| Compound | Symmetry | Theory | Atomic volume [A^3/atom] |
|---|---|---|---|
| P$_2$Te$_2$SeS | P$\bar{1}$ | DFT-r2SCAN | 29.1 |